r²SCAN predicts that a (110)-oriented surface of sinoite (Si2ON2) has a VBM depth below vacuum of 6.92 eV.

r2SCAN+rVV10 gives CuPaF6(0001) surface in R-3, rhombohedral a VBM depth below vacuum of 5.26 eV.